DFT results

Compound	System	Method	Remark	Result
clean Pt(111)	one impact of a neutral 6.8 eV Xe atom, incident at 30° from the normal, on a line that passes 1.27 Å from Pt at the top and 1.59 Å from Pt at the top, slab at 0 K, depths below the host's highest atom, negative above it	r2SCAN molecular dynamics	one trajectory, not a mean	E_kin,slab(t = 378.9 fs) 2.14 eV
bare W(100)	one impact of a neutral 15 eV He atom, incident along the normal, on a line that passes 0.53 Å from W at the top and 1.73 Å from W 1.5 Å below the top, slab at 0 K, depths below the host's highest atom, negative above it	r2SCAN molecular dynamics	one trajectory, not a mean	E_kin,slab(t = 0.5 fs) 0.00 eV; E_kin,slab(t = 2.9 fs) 0.00 eV; E_kin,slab(t = 5.3 fs) 0.00 eV; E_kin,slab(t = 7.8 fs) 0.00 eV; E_kin,slab(t = 10.5 fs) 0.15 eV; E_kin,slab(t = 11.5 fs) 0.40 eV
p(2×2)-reconstructed Si(100) (initially bare, buckled dimers) after an uptake of 13.5 F atoms nm⁻²	one impact of a neutral 25 eV Ar atom, incident along the normal, on a line that passes 1.99 Å from F 0.9 Å above the top and 1.23 Å from F 0.2 Å below the top, slab at 0 K, depths below the host's highest atom, negative above it	r2SCAN molecular dynamics	one trajectory, not a mean	E_kin,slab(t = 311.6 fs) 5.68 eV